Computed values

We ran r2SCAN+SOC on the (100) face of CaPtGeSi2 in I4mm (8.5 Å thick layer) (remark: doubtful) and found that its density of states within about 0.2 eV of the Fermi energy is 0.344 states/eV per atom.
We ran DFT-HSE06 on the (010) face of Sr2MgPt2Sn3 in Cm (8.8 Å thick layer) and found that its calculated Eg is 0.00 eV.
We ran rVV10 on a sheet of ordered HfSe0.5Te1.5 in Pm (2L) and found that its cleavage energy Ecl is 0.42 J m⁻².
We ran DFT-r2SCAN on tin at the mercury position in stannite Cu2HgSiTe4 (site fraction 1/4) (remark: doubtful) and found that its cell spin magnetic moment is 0.222 μ_B and its largest single-site spin moment (m_max) is 0.028 μ_B.
When the (100) surface of Cu5Sn in Cmmm (5.7 Å film) is calculated with DFT-HSE06, the work function is 4.55 eV.
When the (100) face of ordered Mg0.5Hg0.5Se in Pna21 (14.8 Å thick layer) is calculated with TM, the ionisation energy is 5.81 eV.
We ran vdW-DF-cx on Fe substituting for Ni (site 2 of 2) in Ni3V2O8 in Cmce (1 in 6) and found that its cell spin magnetic moment is 14 μ_B and its largest single-site spin moment (m_max) is 3.719 μ_B.
We ran WC on Pb4MgS5 in I4 (remark: doubtful: it includes the strain energy of another functional's geometry) and found that its formation enthalpy is -0.84 eV/atom.